Calculations on monoclinic MgSc₅N₆ (C2/m, No. 12) with DFT (r2SCAN) yield an elongation ratio of the Wulff shape of 1, an equilibrium morphology flatness of 1, a ⟨γ⟩_Wulff of 1.31 J/m2, an energy of formation of a 5 nm nanocrystal of -1.725 eV/atom and a particle sphericity from the Wulff construction of 0.81. With DFT (r2SCAN), we obtain for monoclinic Pb₁₂O₁₇ (P2/m, No. 10) an elongation ratio of the Wulff shape of 1.67, an equilibrium morphology flatness of 1.22, a fraction of the Wulff shape covered by the predominant {hkl} family of 30 %, a ⟨γ⟩_Wulff of 0.42 J/m2, an energy of formation of a 5 nm nanocrystal of -1.058 eV/atom and a particle sphericity from the Wulff construction of 0.86. Calculations on monoclinic LiTbP₄O₁₂ (C2/c, No. 15) with DFT (r2SCAN) yield an elongation ratio of the Wulff shape of 1.05, an equilibrium morphology flatness of 1.12, a ⟨γ⟩_Wulff of 0.84 J/m2 and an energy of formation of a 5 nm nanocrystal of -2.587 eV/atom. With DFT (r2SCAN), we obtain for CsRbTa4O10F2 (I-4m2) (remark: with most of the surface rearranged) an elongation ratio of the Wulff shape of 1.03. Calculations on orthorhombic KGdHfO₄ (Pnma, No. 62) with DFT (r2SCAN) yield an elongation ratio of the Wulff shape of 1.31, an equilibrium morphology flatness of 1.56, a fraction of the Wulff shape covered by the predominant {hkl} family of 40 %, a ⟨γ⟩_Wulff of 0.88 J/m2, an energy of formation of a 5 nm nanocrystal of -3.207 eV/atom and a particle sphericity from the Wulff construction of 0.86. Calculations on Mn2CoSn (Imm2) with DFT (r2SCAN) yield an elongation ratio of the Wulff shape of 1.05, an equilibrium morphology flatness of 1.05, a ⟨γ⟩_Wulff of 1.07 J/m2, an energy of formation of a 5 nm nanocrystal of 0.106 eV/atom and a particle sphericity from the Wulff construction of 0.90. Calculations on monoclinic ZrTaSi₂PS (P2₁/m, No. 11) with DFT (r2SCAN) yield an elongation ratio of the Wulff shape of 1.18, an equilibrium morphology flatness of 1.08, a fraction of the Wulff shape covered by the predominant {hkl} family of 26 %, a ⟨γ⟩_Wulff of 1.23 J/m2, an energy of formation of a 5 nm nanocrystal of -0.598 eV/atom and a particle sphericity from the Wulff construction of 0.93. With r2SCAN+rVV10, we obtain for NaTbMgZr2B5 (P-3) an elongation ratio of the Wulff shape of 1, an equilibrium morphology flatness of 6.89, a fraction of the Wulff shape covered by the predominant {hkl} family of 79 %, a ⟨γ⟩_Wulff of 0.61 J/m2, an energy of formation of a 5 nm nanocrystal of -0.590 eV/atom and a particle sphericity from the Wulff construction of 0.52. Calculations on Cs2KCu44Ag6 (P3) with DFT (r2SCAN) yield an elongation ratio of the Wulff shape of 1, an equilibrium morphology flatness of 10.99 and a fraction of the Wulff shape covered by the predominant {hkl} family of 85 %. Calculations on Fe6GeSb3 (R3m) with DFT (r2SCAN) yield an elongation ratio of the Wulff shape of 1, an equilibrium morphology flatness of 1.32, a fraction of the Wulff shape covered by the predominant {hkl} family of 55 %, a ⟨γ⟩_Wulff of 0.71 J/m2, an energy of formation of a 5 nm nanocrystal of 0.172 eV/atom and a particle sphericity from the Wulff construction of 0.86. With DFT (r2SCAN), we obtain for RbHf4N5 (P63mc) an elongation ratio of the Wulff shape of 1, an equilibrium morphology flatness of 5.27, a fraction of the Wulff shape covered by the predominant {hkl} family of 72 % and a ⟨γ⟩_Wulff of 0.75 J/m2. Calculations on orthorhombic MnUO₄ (Pbcn, No. 60) with DFT (r2SCAN) yield an elongation ratio of the Wulff shape of 1.14, an equilibrium morphology flatness of 1.08, a fraction of the Wulff shape covered by the predominant {hkl} family of 55 %, a ⟨γ⟩_Wulff of 0.99 J/m2, an energy of formation of a 5 nm nanocrystal of -2.824 eV/atom and a particle sphericity from the Wulff construction of 0.93.